Simulation summary

[transition-state theory on r²SCAN+rVV10 with PBEsol's prefactor] isolated Ir adatom at a close-packed step edge of Rh(100) (remark: this method missed its lab check on barriers; the program warned about an electronic state; the slab's magnetism may be an artefact): per-path rate constant for interlayer hopping down the step at 25 °C = 1.9e-14 s⁻¹, per-path rate constant for interlayer hopping down the step at 100 °C = 3.3e-09 s⁻¹, per-path rate constant for interlayer hopping down the step at 250 °C = 0.0031 s⁻¹, per-path rate constant for interlayer hopping down the step at 400 °C = 6.4 s⁻¹
[transition-state theory on PBEsol with r²SCAN+rVV10's prefactor] single Ru adatom at a type-A step edge (square microfacet) of Ir(111) (remark: the same calculation in r2SCAN+rVV10 missed its lab check on barriers; functionals disagree on its spin): per-path rate constant for interlayer hopping down the step at 25 °C = 1.1 s⁻¹, per-path rate constant for interlayer hopping down the step at 100 °C = 340 s⁻¹, per-path rate constant for interlayer hopping down the step at 250 °C = 230000 s⁻¹, per-path rate constant for interlayer hopping down the step at 400 °C = 8.4e+06 s⁻¹
[transition-state theory on r²SCAN+rVV10 with PBEsol's prefactor] single Ru adatom at an A step (with a square microfacet), with Ti in every third site of its edge, of Ru(0001) (remark: this method missed its lab check on barriers; the adatom is metastable, as it's lower once it enters or rearranges the surface; the slab's magnetism may be an artefact; the added element's arrangement is assumed): per-path rate constant for interlayer hopping down the step at 25 °C = 9.4e-05 s⁻¹, per-path rate constant for interlayer hopping down the step at 100 °C = 0.20 s⁻¹, per-path rate constant for interlayer hopping down the step at 250 °C = 1300 s⁻¹, per-path rate constant for interlayer hopping down the step at 400 °C = 160000 s⁻¹
[transition-state theory on RPBE with r²SCAN+rVV10's prefactor] isolated Au adatom at a close-packed step edge of Mo(110) (remark: the same calculation in r2SCAN+rVV10 missed its lab check on barriers): per-path rate constant for interlayer hopping down the step at 25 °C = 3.3e+08 s⁻¹, per-path rate constant for interlayer hopping down the step at 100 °C = 1.6e+09 s⁻¹, per-path rate constant for interlayer hopping down the step at 250 °C = 9.8e+09 s⁻¹, per-path rate constant for interlayer hopping down the step at 400 °C = 2.7e+10 s⁻¹
[transition-state theory on PBEsol with r²SCAN+rVV10's prefactor] Cu adatom at a close-packed step on Cu(100) with Al at alternate step-edge sites (remark: the same calculation in r2SCAN+rVV10 missed its lab check on barriers; the added element's arrangement is assumed): per-path rate constant for interlayer hopping down the step at 25 °C = 1.0 s⁻¹, per-path rate constant for interlayer hopping down the step at 100 °C = 340 s⁻¹, per-path rate constant for interlayer hopping down the step at 250 °C = 260000 s⁻¹, per-path rate constant for interlayer hopping down the step at 400 °C = 1e+07 s⁻¹
[transition-state theory on PBEsol] single Cu adatom at a triangular-microfacet step edge (B step) on the (111) face of Pt (remark: the same calculation in r2SCAN+rVV10 missed its lab check on barriers): per-path rate constant for interlayer hopping down the step at 25 °C = 17000 s⁻¹, per-path rate constant for interlayer hopping down the step at 100 °C = 770000 s⁻¹, per-path rate constant for interlayer hopping down the step at 250 °C = 5.9e+07 s⁻¹, per-path rate constant for interlayer hopping down the step at 400 °C = 6.5e+08 s⁻¹
[transition-state theory on RPBE] single Ru adatom at a type-A step edge (square microfacet) of Ni(111) (remark: the same calculation in r2SCAN+rVV10 missed its lab check on barriers): per-path rate constant for interlayer hopping down the step at 25 °C = 3.7 s⁻¹, per-path rate constant for interlayer hopping down the step at 100 °C = 800 s⁻¹, per-path rate constant for interlayer hopping down the step at 250 °C = 370000 s⁻¹, per-path rate constant for interlayer hopping down the step at 400 °C = 1.1e+07 s⁻¹